GaCu3La2Ge4 (P-4m2, tetragonal) by r2SCAN → 5d orbital population per La atom (occupied states) 2.2, La 5d-band center vs. EF (occupied states) -3.10 eV, 4f orbital population per La atom (occupied states) 0.2, La 4f-band center vs. EF (occupied states) -1.94 eV, 3d orbital population per Cu atom (occupied states) 9.7, Cu 3d-band center vs. EF (occupied states) -3.68 eV